Simulation summary

Bi1 In1 Mg1 Sn1 in P4mm, (110)-oriented surface, 7.3 Å film
functional: DFT-PBEsol
workfunction: 4.09 eV

Cu3 Ni1 in I4/mmm, (100)-oriented surface, 8.9 Å film
functional: DFT-PBEsol
workfunction: 4.84 eV

Al1 Fe1 Mn1 Mo1 V1 in R3m, (11-20)-oriented surface, 8.1 Å film
functional: DFT-HSE06
workfunction: 4.83 eV

Ge2 Te3, Al on the Ge site (Al_Ge) (4-fold site) in a sheet, 25% Al
functional: DFT-HSE06
workfunction: 5.15 eV

As4 B2 In3 P1 in Imm2, (100)-oriented surface, 7.6 Å film
functional: DFT (LDA)
workfunction: 4.59 eV

Bi1 Ca1 Rh1 in Pnma, (010)-oriented surface, 7.0 Å film
functional: DFT-PBEsol
workfunction: 3.71 eV

Ag2 Ga4 Sc3 in C2/m, (110)-oriented surface, 11.8 Å film
functional: DFT-HSE06
workfunction: 3.61 eV

Ni1 Pt1 Ru2 in R3m, (11-20)-oriented surface, 6.7 Å film
functional: DFT-r2SCAN
workfunction: 4.64 eV

Ga5 Mg1 in C2/m, (110)-oriented surface, 14.7 Å film
functional: DFT-r2SCAN
workfunction: 4.30 eV

Mg1 Pd1 Pt1 Zr1 in F-43m, (110)-oriented surface, 11.4 Å film
functional: DFT-HSE06
workfunction: 3.94 eV

Cr1 Ru2 in Pnma, (010)-oriented surface, 8.0 Å film
functional: N12
workfunction: 4.53 eV

ordered Sr1.5Ca0.5Zn, (110)-oriented film, about 8 Å thick, with Y for the outermost Ca
functional: DFT-HSE06
workfunction: 2.77 eV

Ti4TaN4 in I4/m, (100) surface, 10.0 Å film
functional: GAM
workfunction: 2.95 eV

As2 Pd1 Y1 in P4/nmm, (100)-oriented surface, 12.0 Å film
functional: BLYP
workfunction: 3.65 eV

Cr1 V1 in Cmmm, (010)-oriented surface, 6.2 Å film
functional: DFT-r2SCAN
workfunction: 4.97 eV

ordered In0.6Al0.4P in C2/m, (110)-oriented surface, 14.1 Å film
functional: SOGGA
workfunction: 4.85 eV

Ti5NbAl6 in Immm, (001) surface, 11.9 Å film
functional: rev-vdW-DF2
workfunction: 4.22 eV

P1 Pd8 Si2 in C2/m, (110)-oriented surface, 7.7 Å film
functional: HSEsol
workfunction: 4.60 eV

Rh2Pd in I4/mmm, (100) surface, 5.4 Å film
functional: DFT-HSE06
workfunction: 4.70 eV

HfAuAg, (110) film, about 8 Å thick
functional: DFT-r2SCAN
workfunction: 4.42 eV

Cu5 Pd6 Ta1 in Cmmm, (010)-oriented surface, 5.9 Å film
functional: DFT-HSE06
workfunction: 4.41 eV

Hf1 Rh1 Si1 in Pnma, (100)-oriented surface, 12.9 Å film
functional: DFT-HSE06
workfunction: 2.90 eV

Al1 Co1 La1 in P21/c, (100)-oriented surface, 9.4 Å film
functional: DFT-PBEsol
workfunction: 2.80 eV

Nb4 Pt1 in Fmmm, (100)-oriented surface, 5.2 Å film
functional: WC
workfunction: 3.53 eV

Ga1 Ni1 V1 in I4mm, (110)-oriented surface, 15.1 Å film
functional: DFT-r2SCAN
workfunction: 4.49 eV

Ca1 Y1 Zn4 in Immm, (100)-oriented surface, 4.4 Å film
functional: EV93
workfunction: 3.06 eV

Ag2 Mg6 Rh1 in P-3m1, (10-10)-oriented surface, 8.0 Å film
functional: r2SCAN+SOC
workfunction: 3.74 eV

Ir1 W1, (110)-oriented film, about 8 Å thick, with Al for the outermost Ir
functional: DFT-r2SCAN
workfunction: 4.21 eV

Cu3 Pt1 in P63/mmc, (0001)-oriented surface, 6.3 Å film
functional: DFT-r2SCAN
remark: doubtful
workfunction: 5.14 eV

Co3 Fe1 Ni4 in R3m, (11-20)-oriented surface, 3.7 Å film
functional: DFT-r2SCAN
workfunction: 4.21 eV

Ag2 Al2 Co1 in I4mm, (100)-oriented surface, 11.8 Å film
functional: DFT-r2SCAN
workfunction: 4.20 eV

Pt1 Si2 in Pnnm, (100)-oriented surface, 11.3 Å film
functional: DFT-HSE06
workfunction: 4.91 eV